DFT results

LDA predicts that RuAl5 [P-62m] has a D(E) averaged from about 0.2 eV below to about 0.2 eV above E_F of 0.390 states/eV per atom.

GW (G₀W₀@HSE06) gives rhombohedral CsIF6 (cesium hexafluoroiodate(V)) [R-3] a calculated smallest direct gap of 7.411 eV.